{"compound": "B2GeIr5Sc2", "space_group": "P4/mbm", "method": "r2SCAN", "theoretical density [g cm⁻³]": 14.20, "decomposition energy ΔEd (compound minus competing phases) [meV atom⁻¹]": -14, "cohesive energy Ec [eV per atom]": 6.84, "electronic density of states at the Fermi level N(EF) [per eV per atom]": 0.24}
{"compound": "KBe2F5", "space_group": "P321", "method": "r2SCAN", "theoretical density [g cm⁻³]": 2.40, "decomposition energy ΔEd (compound minus competing phases) [meV atom⁻¹]": 2, "cohesive energy Ec [eV per atom]": 5.03}
{"compound": "Ge2LaPd2", "space_group": "I4/mmm", "method": "r2SCAN", "theoretical density [g cm⁻³]": 8.46, "decomposition energy ΔEd (compound minus competing phases) [meV atom⁻¹]": -27, "cohesive energy Ec [eV per atom]": 4.86, "electronic density of states at the Fermi level N(EF) [per eV per atom]": 0.51}
{"compound": "GeSi2Zr", "space_group": "Cmcm", "method": "r2SCAN", "theoretical density [g cm⁻³]": 5.01, "decomposition energy ΔEd (compound minus competing phases) [meV atom⁻¹]": 59, "cohesive energy Ec [eV per atom]": 5.16, "electronic density of states at the Fermi level N(EF) [per eV per atom]": 0.16}
{"compound": "AcCsO2", "space_group": "P-3m1", "method": "r²SCAN+rVV10", "theoretical density [g cm⁻³]": 6.96, "decomposition energy ΔEd (compound minus competing phases) [meV atom⁻¹]": 75, "cohesive energy Ec [eV per atom]": 5.31}
{"compound": "Ag2H4NaRb", "space_group": "I-4", "method": "r2SCAN", "theoretical density [g cm⁻³]": 4.46, "cohesive energy Ec [eV per atom]": 2.17}
{"compound": "Li2OsO5", "space_group": "Cm", "method": "r²SCAN+rVV10", "theoretical density [g cm⁻³]": 4.51, "cohesive energy Ec [eV per atom]": 4.68}
{"compound": "F8SnTh", "space_group": "Pmm2", "method": "r²SCAN+rVV10", "theoretical density [g cm⁻³]": 5.54, "decomposition energy ΔEd (compound minus competing phases) [meV atom⁻¹]": 87, "cohesive energy Ec [eV per atom]": 5.17}
{"compound": "C4Cs2MgN4O4", "space_group": "I-42m", "method": "r2SCAN", "theoretical density [g cm⁻³]": 1.43, "decomposition energy ΔEd (compound minus competing phases) [meV atom⁻¹]": 144, "cohesive energy Ec [eV per atom]": 5.28}
{"compound": "CsO3Pa", "space_group": "Fd-3m", "method": "r²SCAN+rVV10", "theoretical density [g cm⁻³]": 6.90, "decomposition energy ΔEd (compound minus competing phases) [meV atom⁻¹]": 19, "cohesive energy Ec [eV per atom]": 6.58}
{"compound": "Hg3O5Si", "space_group": "P2_1/m", "method": "r²SCAN+rVV10", "theoretical density [g cm⁻³]": 9.11, "decomposition energy ΔEd (compound minus competing phases) [meV atom⁻¹]": 58, "cohesive energy Ec [eV per atom]": 3.62}
{"compound": "CsPd2Si2", "space_group": "I4/mmm", "method": "r²SCAN+rVV10", "theoretical density [g cm⁻³]": 5.41, "decomposition energy ΔEd (compound minus competing phases) [meV atom⁻¹]": 159, "cohesive energy Ec [eV per atom]": 4.19, "electronic density of states at the Fermi level N(EF) [per eV per atom]": 0.43}
{"compound": "Fe2VAl", "space_group": "Fm-3m", "method": "r2SCAN", "theoretical density [g cm⁻³]": 6.96, "decomposition energy ΔEd (compound minus competing phases) [meV atom⁻¹]": -49, "cohesive energy Ec [eV per atom]": 4.66}
{"compound": "CdHg2S4Zn", "space_group": "I-4", "method": "r²SCAN+rVV10", "theoretical density [g cm⁻³]": 6.19, "decomposition energy ΔEd (compound minus competing phases) [meV atom⁻¹]": 28, "cohesive energy Ec [eV per atom]": 2.63}
{"compound": "BIn2Ir2", "space_group": "Immm", "method": "r2SCAN", "theoretical density [g cm⁻³]": 13.02, "decomposition energy ΔEd (compound minus competing phases) [meV atom⁻¹]": -4, "cohesive energy Ec [eV per atom]": 5.34, "electronic density of states at the Fermi level N(EF) [per eV per atom]": 0.29}
{"compound": "CuNaO2", "space_group": "C2/m", "method": "PBEsol", "theoretical density [g cm⁻³]": 4.26}
{"compound": "BrLuO", "space_group": "P4/nmm", "method": "r²SCAN+rVV10", "theoretical density [g cm⁻³]": 7.74, "decomposition energy ΔEd (compound minus competing phases) [meV atom⁻¹]": 13, "cohesive energy Ec [eV per atom]": 6.15}
{"compound": "INbO6", "space_group": "P2_1/c", "method": "r²SCAN+rVV10", "theoretical density [g cm⁻³]": 5.31, "decomposition energy ΔEd (compound minus competing phases) [meV atom⁻¹]": 36, "cohesive energy Ec [eV per atom]": 4.55}
{"compound": "Te4Zr5", "space_group": "I4/m", "method": "r2SCAN", "theoretical density [g cm⁻³]": 7.01, "decomposition energy ΔEd (compound minus competing phases) [meV atom⁻¹]": -21, "cohesive energy Ec [eV per atom]": 5.13, "electronic density of states at the Fermi level N(EF) [per eV per atom]": 0.62}
{"compound": "CaN2Sn2", "space_group": "P-3m1", "method": "r²SCAN+rVV10", "theoretical density [g cm⁻³]": 5.73, "cohesive energy Ec [eV per atom]": 4.22}
{"compound": "Al3CuPr", "space_group": "I4mm", "method": "r2SCAN", "theoretical density [g cm⁻³]": 4.97, "decomposition energy ΔEd (compound minus competing phases) [meV atom⁻¹]": -25, "electronic density of states at the Fermi level N(EF) [per eV per atom]": 0.26}
{"compound": "F2Zn", "space_group": "P-3m1", "method": "r²SCAN+rVV10", "theoretical density [g cm⁻³]": 4.86, "decomposition energy ΔEd (compound minus competing phases) [meV atom⁻¹]": 101, "cohesive energy Ec [eV per atom]": 3.67, "measured": "F2Zn (P42/mnm): cohesive energy = 3.63 eV per atom (heats of formation); F2Zn (tetragonal, P42/mnm): density = 4.84 g/cm³"}
{"compound": "rhombohedral In2S4Zn", "space_group": "R3m", "method": "r²SCAN+rVV10", "theoretical density [g cm⁻³]": 4.42, "decomposition energy ΔEd (compound minus competing phases) [meV atom⁻¹]": 79, "cohesive energy Ec [eV per atom]": 3.50, "measured": "density = 4.38 g/cm³ ((III)a layered polytype)"}
{"compound": "Al2Cu2S3Se", "space_group": "Pm", "method": "r²SCAN+rVV10", "theoretical density [g cm⁻³]": 3.90, "decomposition energy ΔEd (compound minus competing phases) [meV atom⁻¹]": 16, "cohesive energy Ec [eV per atom]": 4.36}